Simulation summary

Formula; System; Functional; Remark; Result
initially bare Co(0001), after adsorbing 1.6 Cl per nm²; reaction Cl(g) → Cl(surface), 0.63 nm² cell; rev-vdW-DF2//r2SCAN+rVV10; r2SCAN+rVV10 missed its lab check; average ΔE of reaction over the coverage range from zero to the present coverage -3.77 eV
(11-20) face of 4H-SiC, initially bare, after uptake of 7.5 Br per square nanometre; reaction 1/2 Br2(g) → Br(surface), 1.07 nm² cell; HSE06//r2SCAN+rVV10; r2SCAN+rVV10 missed its lab check on metals; "average ΔE of reaction over the coverage range from zero to the present coverage -1.52 eV; mean energy of reaction for raising the coverage from 3.7 per nm² to this value -1.39 eV"
bare Ta(110) following chlorine adsorption, 9.8 × 10¹⁴ cm⁻² Cl added; reaction Cl(g) → Cl(surface), 0.92 nm² cell; rev-vdW-DF2//r2SCAN+rVV10; r2SCAN+rVV10 missed its lab check; average ΔE of reaction over the coverage range from zero to the present coverage -4.47 eV
bare Rh(111) following hydrogen adsorption, 24.1 × 10¹⁴ cm⁻² H added; reaction 1/2 H2(g) → H(surface), 0.75 nm² cell; r2SCAN+rVV10; "this method missed its lab check; a rebuilt layer, which a real surface needn't reach; r2SCAN+rVV10's magnetism here may be an artefact"; "average ΔE of reaction over the coverage range from zero to the present coverage -0.36 eV; mean energy of reaction for raising the coverage from 16.1 per nm² to this value 0.12 eV"
initially bare InP(110), after adsorbing 4.1 I per nm²; reaction 1/2 I2(g) → I(surface), 1.47 nm² cell; r2SCAN+rVV10; "this method missed its lab check on metals; a rebuilt layer, which a real surface needn't reach"; "average ΔE of reaction over the coverage range from zero to the present coverage -1.50 eV; mean energy of reaction for raising the coverage from 2.7 per nm² to this value -1.59 eV"
Ge(100)-(2×1), with one H on each dimer atom, after replacing 3.1 H per nm² by Cl; reaction H(surface) + 1/2 Cl2(g) → Cl(surface) + 1/2 H2(g), 1.28 nm² cell; rev-vdW-DF2//r2SCAN+rVV10; r2SCAN+rVV10 missed its lab check on metals; average ΔE of reaction over the coverage range from zero to the present coverage -1.57 eV
bare Ir(100) following chlorine adsorption, 0.9 × 10¹⁴ cm⁻² Cl added; reaction 1/2 Cl2(g) → Cl(surface), 1.18 nm² cell; RPBE//r2SCAN+rVV10; r2SCAN+rVV10 missed its lab check; average ΔE of reaction over the coverage range from zero to the present coverage -1.62 eV
initially bare Pd(111), after adsorbing 15.3 O per nm²; reaction 1/2 O2(g) → O(surface), 0.79 nm² cell; rev-vdW-DF2//r2SCAN+rVV10; "r2SCAN+rVV10 missed its lab check; a rebuilt layer, which a real surface needn't reach; its electronic state is in doubt; r2SCAN+rVV10's magnetism here may be an artefact"; "average ΔE of reaction over the coverage range from zero to the present coverage -0.83 eV; mean energy of reaction for raising the coverage from 11.5 per nm² to this value -0.59 eV"
anatase-phase TiO2(001) slab, originally clean, partially S-exchanged (3.1 O per nm² replaced); reaction O(surface) + H2S(g) → S(surface) + H2O(g), 1.28 nm² cell; HSE06//r2SCAN+rVV10; "not checked against measurements; the starting surface has a lower form"; mean energy of reaction for raising the coverage from 1.6 per nm² to this value -0.31 eV
GaN(0001), with OH on three in four of the top Ga atoms and H2O on the rest, after adsorbing 3.8 HCl per nm²; reaction HCl(g) → HCl(surface, split or whole), 1.05 nm² cell; r2SCAN+rVV10; "not checked against measurements; a rebuilt layer, which a real surface needn't reach; the polar slab has an unscreened field; the starting surface has a lower form"; "average ΔE of reaction over the coverage range from zero to the present coverage -1.67 eV; mean energy of reaction for raising the coverage from 1.9 per nm² to this value -1.48 eV"
bare Au(100) following fluorine adsorption, 0.7 × 10¹⁴ cm⁻² F added; reaction 1/2 F2(g) → F(surface), 1.34 nm² cell; RPBE//r2SCAN+rVV10; r2SCAN+rVV10 missed its lab check; average ΔE of reaction over the coverage range from zero to the present coverage -1.61 eV
Br-adsorbed Si(111) (θ = 1.3 Br/nm², clean starting surface: 2×2 with adatoms and rest atoms); reaction Br(g) → Br(surface), 1.53 nm² cell; RPBE//r2SCAN+rVV10; r2SCAN+rVV10 missed its lab check on metals; average ΔE of reaction over the coverage range from zero to the present coverage -3.02 eV
WO3(001) (monoclinic, initially bare) after O → S substitution at 0.9 nm⁻²; reaction O(surface) + 1/2 S2(g) → S(surface) + 1/2 O2(g), 1.08 nm² cell; HSE06//r2SCAN+rVV10; not checked against measurements; average ΔE of reaction over the coverage range from zero to the present coverage 1.80 eV
HfN(100) slab, initially bare, with F surface coverage of 29.4 atoms per square nanometre; reaction 1/2 F2(g) → F(surface), 0.81 nm² cell; r2SCAN+rVV10; "not checked against measurements; a rebuilt layer, which a real surface needn't reach; the slab may be too thin"; "average ΔE of reaction over the coverage range from zero to the present coverage -4.55 eV; mean energy of reaction for raising the coverage from 19.6 per nm² to this value -3.94 eV"
bare Ag(111) following nitrogen adsorption, 6.9 × 10¹⁴ cm⁻² N added; reaction NH3(g) → N(surface) + 3/2 H2(g), 0.86 nm² cell; rev-vdW-DF2//r2SCAN+rVV10; "r2SCAN+rVV10 missed its lab check; a rebuilt layer, which a real surface needn't reach"; average ΔE of reaction over the coverage range from zero to the present coverage 3.32 eV
initially bare NiSi(010), in the setting Pnma, whose b is the shortest axis, after adsorbing 3.5 O per nm²; reaction 1/2 O2(g) → O(surface), 1.13 nm² cell; rev-vdW-DF2//r2SCAN+rVV10; "not checked against measurements; a rebuilt layer, which a real surface needn't reach; the starting surface has a lower form"; "average ΔE of reaction over the coverage range from zero to the present coverage -3.73 eV; mean energy of reaction for raising the coverage from 0.9 per nm² to this value -3.80 eV"
C54-TiSi2(001), restructured from the clean surface, after adsorbing 7.7 O per nm²; reaction 1/2 O2(g) → O(surface), 1.57 nm² cell; rev-vdW-DF2//r2SCAN+rVV10; "not checked against measurements; a rebuilt layer, which a real surface needn't reach"; "average ΔE of reaction over the coverage range from zero to the present coverage -4.06 eV; mean energy of reaction for raising the coverage from 5.1 per nm² to this value -4.05 eV"
N/CoSi2(111) (Si-Co-Si trilayer termination) at 0.9 N nm⁻², from the clean surface; reaction NH3(g) → N(surface) + 3/2 H2(g), 1.10 nm² cell; rev-vdW-DF2//r2SCAN+rVV10; "not checked against measurements; a rebuilt layer, which a real surface needn't reach; r2SCAN+rVV10's magnetism here may be an artefact"; average ΔE of reaction over the coverage range from zero to the present coverage 0.81 eV
initially bare rutile GeO2(110), after replacing 1.9 O per nm² by S; reaction O(surface) + 1/2 S2(g) → S(surface) + 1/2 O2(g), 1.07 nm² cell; rev-vdW-DF2//r2SCAN+rVV10; "not checked against measurements; sensitive to the slab's thickness"; average ΔE of reaction over the coverage range from zero to the present coverage 1.66 eV
rearranged fluorinated wurtzite-type ZnO(10-10) with surface F, after 2-for-1 replacement of oxygen by fluorine (4.5 O replaced per nm²); reaction O(surface) + F2(g) → 2 F(surface) + 1/2 O2(g), 1.34 nm² cell; rev-vdW-DF2//r2SCAN+rVV10; "not checked against measurements; a rebuilt layer, which a real surface needn't reach"; average ΔE of reaction over the coverage range from zero to the present coverage -3.83 eV
AlN(10-10):NH2,H (one NH2 per top Al, one H per top N) with 6.5 NH2 nm⁻² → Br; reaction NH2(surface) + HBr(g) → Br(surface) + NH3(g), 0.93 nm² cell; r2SCAN+rVV10; not checked against measurements; "average ΔE of reaction over the coverage range from zero to the present coverage -0.62 eV; mean energy of reaction for raising the coverage from 4.3 per nm² to this value -0.15 eV"
bare m-HfO2(001) + 11.4 HBr(ads)/nm² in a rearranged geometry; reaction HBr(g) → HBr(surface, split or whole), 1.05 nm² cell; RPBE//r2SCAN+rVV10; "not checked against measurements; a rebuilt layer, which a real surface needn't reach"; "average ΔE of reaction over the coverage range from zero to the present coverage -0.54 eV; mean energy of reaction for raising the coverage from 8.5 per nm² to this value 0.14 eV"
tungsten (110) surface with a half-monolayer (2×1) oxygen overlayer in threefold hollow sites, after adsorption of 14.2 fluorine atoms per square nanometer; reaction 1/2 F2(g) → F(surface), 1.13 nm² cell; r2SCAN+rVV10; "this method missed its lab check; a rebuilt layer, which a real surface needn't reach"; "average ΔE of reaction over the coverage range from zero to the present coverage -3.63 eV; mean energy of reaction for raising the coverage from 10.6 per nm² to this value -3.28 eV"
initially bare Si0.5Ge0.5(100), with buckled dimers (p(2×2)), after adsorbing 13.1 H per nm²; reaction H(g) → H(surface), 1.23 nm² cell; r2SCAN+rVV10; "this method missed its lab check on metals; a rebuilt layer, which a real surface needn't reach; one random arrangement of the alloy"; average ΔE of reaction over the coverage range from zero to the present coverage -2.77 eV
surface obtained from clean α-Al2O3(1-102) by exchanging 1.6 O/nm² for 2 F apiece; reaction O(surface) + F2(g) → 2 F(surface) + 1/2 O2(g), 1.22 nm² cell; r2SCAN+rVV10; "not checked against measurements; a rebuilt layer, which a real surface needn't reach"; average ΔE of reaction over the coverage range from zero to the present coverage -5.36 eV
initially clean m-ZrO2(001) after O → 2 Cl exchange at 2.8 O/nm² (rearranged structure); reaction O(surface) + Cl2(g) → 2 Cl(surface) + 1/2 O2(g), 1.07 nm² cell; HSE06//r2SCAN+rVV10; "not checked against measurements; a rebuilt layer, which a real surface needn't reach"; average ΔE of reaction over the coverage range from zero to the present coverage -0.95 eV
GaAs(110) slab, initially bare, with Br surface coverage of 1.5 atoms per square nanometre; reaction Br(g) → Br(surface), 1.35 nm² cell; RPBE//r2SCAN+rVV10; r2SCAN+rVV10 missed its lab check on metals; average ΔE of reaction over the coverage range from zero to the present coverage -2.12 eV
initially bare diamond(100), with symmetric dimers (2×1), after adsorbing 11.9 HF per nm²; reaction HF(g) → HF(surface, split or whole), 1.01 nm² cell; rev-vdW-DF2//r2SCAN+rVV10; "r2SCAN+rVV10 missed its lab check on metals; r2SCAN+rVV10's magnetism here may be an artefact"; "average ΔE of reaction over the coverage range from zero to the present coverage -2.14 eV; mean energy of reaction for raising the coverage from 7.9 per nm² to this value -0.33 eV"
rearranged form of α-cristobalite SiO2(101) with NH2, after adsorbing 4.9 HCl per nm²; reaction HCl(g) → HCl(surface, split or whole), 1.63 nm² cell; HSE06//r2SCAN+rVV10; "not checked against measurements; the surface is metastable, as it has a lower form"; "average ΔE of reaction over the coverage range from zero to the present coverage -0.78 eV; mean energy of reaction for raising the coverage from 3.7 per nm² to this value -0.69 eV"
bare Ru(10-10) following iodine adsorption, 2.2 × 10¹⁴ cm⁻² I added; reaction 1/2 I2(g) → I(surface), 0.92 nm² cell; RPBE//r2SCAN+rVV10; "r2SCAN+rVV10 missed its lab check; r2SCAN+rVV10's magnetism here may be an artefact"; "average ΔE of reaction over the coverage range from zero to the present coverage -1.90 eV; mean energy of reaction for raising the coverage from 1.1 per nm² to this value -1.89 eV"